First-principles data

Calculations on vanadium replacing Ga in ZB GaAs (under the most favourable growth conditions for the dopant, Δμ_V = -1.33 eV and Δμ_Ga = -0.9 eV relative to the elemental phases) with r2SCAN with HSE06 band edges (remark: the defect may not keep this charge in a larger cell; not checked against measurements) yield a formation energy with Fermi level at valence band top (charge -2) of 4.67 eV.
With r2SCAN+rVV10 with HSE06 band edges, we obtain for the Ni_{Al} defect in In3AlAs4 (#215) (ordered alloy, under the most favorable growth conditions for the defect, Δμ_Ni = -0.38 eV and Δμ_Al = -0.96 eV relative to the elemental phases) (remark: not converged with the cell's size; not checked against measurements) a formation energy with Fermi level at valence band top (charge +1) of 1.80 eV.
With r2SCAN with HSE06 band edges, we obtain for the N_{i} defect in rutile TiO2 (optimal growth conditions for doping, N at -1.03 eV on a chemical-potential scale where the pure element is 0) (remark: a lower state may be missing; not checked against measurements) a formation energy with Fermi level at valence band top (charge -3) of 12.30 eV and a formation energy with Fermi level in mid gap of 4.83 eV.
With HSE, we obtain for the W_{Pb} defect in Pb2ZrTiO6 (#160) (site 3a, first shell 9 × O at 2.77 Å on average, μ_i = μ_i(elemental)) (remark: a hybrid suits this metal reservoir poorly; not checked against measurements) a formation energy with Fermi level at valence band top (charge -3) of 12.40 eV and a formation energy with Fermi level at valence band top (charge -4) of 16.02 eV.
Calculations on the Cu_{Pb} defect in macedonite (PbTiO3) (under the most favourable growth conditions for the dopant, Δμ_Cu = 0 eV and Δμ_Pb = -1.12 eV relative to the elemental phases) with r2SCAN with HSE06 band edges (remark: not checked against measurements) yield a formation energy with Fermi level at valence band top (charge +1) of 0.02 eV, a formation energy with Fermi level at valence band top (charge 0) of 0.68 eV, a formation energy with Fermi level at valence band top (charge -1) of 2.84 eV and a formation energy with Fermi level in mid gap of 0.68 eV.
Calculations on Ca on Ge's site in diamond-cubic Ge (Fd-3m) (in the growth that favours it most, with chemical potentials relative to the elements of -1.65 eV for Ca and 0 eV for Ge) with r2SCAN with HSE06 band edges (remark: an unsure finite-size correction; not converged with the cell's size; not checked against measurements) yield a formation energy with Fermi level at valence band top (charge 0) of 3.55 eV, a formation energy with Fermi level at valence band top (charge -1) of 3.81 eV, a formation energy with Fermi level at valence band top (charge -2) of 4.00 eV and a formation energy with Fermi level in mid gap of 3.24 eV.
Calculations on the B_{i} defect in alpha-Si3N4 (optimal growth conditions for doping, B at -0.52 eV on a chemical-potential scale where the pure element is 0) with r2SCAN with HSE06 band edges (remark: a lower state may be missing; not checked against measurements) yield a formation energy with Fermi level at valence band top (charge +2) of 0.56 eV, a formation energy with Fermi level at valence band top (charge 0) of 6.78 eV, a formation energy with Fermi level at valence band top (charge -1) of 10.30 eV, a formation energy with Fermi level at valence band top (charge -2) of 14.34 eV and a formation energy with Fermi level at valence band top (charge -3) of 18.50 eV.
With HSE, we obtain for W on Al's site in YAl3N4 (Cm) (an ordered alloy, on the 2a site with 4 N neighbours at a mean 1.96 Å, with the pure elements as reservoirs) (remark: not converged with the cell's size; a hybrid suits this metal reservoir poorly; not checked against measurements) a formation energy with Fermi level at valence band top (charge 0) of 4.70 eV.